Computed values

At the r2SCAN level, AlNiZnHf (F-43m, #216) shows an E_f of -0.43 eV atom⁻¹.